monoclinic N<sub>2</sub>ScY (P2/m), neutral yttrium-on-scandium antisite (site 2 of 2), 24-atom cell, chemical potentials of the pure elements / r2SCAN meta-GGA / energy of formation: 0.6 eV
tetragonal C<sub>4</sub>Ta<sub>2</sub>WZr(100) (I-4m2), 8.9 Å thick layer / r2SCAN meta-GGA / workfunction: 3.4 eV
tetragonal CuPtZr<sub>4</sub> (P4/mmm), gold substitutional on platinum, 1/4 substitution / r²SCAN+rVV10 / electronic density of states near the Fermi level (within about 0.4 eV): 0.675 states/eV per atom
hexagonal WSi2 (P6222), Rh substituting for Si, 1 in 18 / vdW-DF-cx (remark: doubtful: it includes the strain energy of another functional's geometry) / ΔE<sub>sub</sub>: 0.2 eV
tetragonal Al<sub>3</sub>CuLa<sub>2</sub>Zn<sub>4</sub> (P-4m2), cadmium substitutional on aluminum (4-fold site), 16.7% Cd doping / mBEEF / electronic density of states near the Fermi level (within about 0.4 eV): 0.495 states/eV per atom
triclinic Br<sub>3</sub>INa(100) (P-1), 11.1 Å thick layer / DFT (PBEsol) / electron affinity χ: 4.8 eV
tetragonal Ru<sub>2</sub>SiW(110) (P4/mmm), 4.0 Å thick layer / HSE06 hybrid DFT / computed energy gap: 0.0 eV
orthorhombic Cs<sub>2</sub>SbTl(100) (Imm2), 9.2 Å thick layer / r2SCAN meta-GGA / IP: 1.9 eV
monoclinic Cu<sub>2</sub>O<sub>8</sub>Ru<sub>3</sub> (C2/m) / r2SCAN meta-GGA / magnetic moment: 0.2 μB/atom
monoclinic Pb<sub>6</sub>SSe<sub>4</sub>Te (Cm) / MACE-MPA-0 (machine-learned potential) / Hill shear modulus: 21.46 GPa / Young's modulus (Voigt–Reuss–Hill average): 55.15 GPa / highest phonon frequency at q = 0 for the cell used in the calculation: 201.3 1/cm / E<sub>mix</sub> (ref. Pb<sub>6</sub>STe<sub>5</sub> and Pb<sub>6</sub>SSe<sub>5</sub>, both C2/m): 5.226 meV atom⁻¹ / ν<sub>VRH</sub>: 0.285 / aggregate compressional wave velocity V<sub>P</sub>: 3.029 km s⁻¹
Cd5SSe4 (I-4m2) / Stillinger-Weber (force field) / Hill shear modulus: 33.00 GPa / Young's modulus (Voigt–Reuss–Hill average): 82.48 GPa / elastic stiffness constant C<sub>11</sub>: 101.5 GPa / elastic stiffness constant C<sub>12</sub>: 26.37 GPa / elastic stiffness constant C<sub>13</sub>: 36.93 GPa / elastic stiffness constant C<sub>33</sub>: 91.12 GPa
orthorhombic BaO<sub>3</sub>Ru (Imma) / DFT (PBEsol) / electronic density of states near the Fermi level (within about 0.4 eV): 0.611 states/eV per atom / spin polarization near the Fermi level: 0.41 %
rhombohedral NiO<sub>6</sub>Y<sub>2</sub>Zn(11-20) (R-3), 8.1 Å thick layer / HISS / IP: 7.9 eV
orthorhombic BiMgPSr<sub>2</sub> (Cmc2<sub>1</sub>) / PET-OMat-S (machine-learned potential) / volume: 32 Å3/atom
monoclinic CoGe<sub>2</sub>Ni<sub>7</sub>Si<sub>2</sub> (Pm), gallium substitutional on silicon (next to 10 Ni), 1/4 substitution / HSE06 hybrid DFT / ΔE<sub>sub</sub>: 0.6 eV
HfWTi2O8 (C2/m), neutral W-on-Ti antisite, 36-atom cell, from the pure elements / r²SCAN+D3(BJ) / energy of formation: 4.4 eV